First-principles data

HSE06 on r²SCAN geometries gives an O atom (bonded to 4 In; 3.71 Å from the defect) at an O vacancy (charge +2; the missing O was bonded to 2 In and 1 Zn; nearest metals In at 2.2 Å, In at 2.4 Å, Zn at 2.6 Å, Zn at 3.7 Å and Zn at 3.7 Å) in amorphous InGaZnO4 of low density (5.53 g/cm³) (remark: such values missed their lab check; a learned potential made the glass) a NQCC C_Q for ¹⁷O of 2.72 MHz.